| Formula | Symmetry | Case | Functional | Result |
|---|---|---|---|---|
| Ga₄NP₂Sb | P3m1 | - | r2SCAN | lattice parameter a 3.805 Å; c-axis length 12.67 Å; D_calc 4.982 g/cc; average nearest-neighbor distance ⟨d_NN⟩ 2.246 Å |
| zinc blende GaSb | F4̄3m | biaxially strained by -3% in the (110) plane | PET-OMat-S+D3(BJ) (machine-learned potential) | mean atomic volume 28 A^3/atom |